Within DFT (r2SCAN), Y on Ti's site in cubic SrTiO3 in Pm-3m is found to have a Bader charge of the Y atom in charge state +1 of 2.18 e.